Simulation summary

orthorhombic BaSrZr2O6 (space group Amm2), [001] axis strained uniaxially by +2.4% by AM05 -> average electron effective mass 0.53 m_e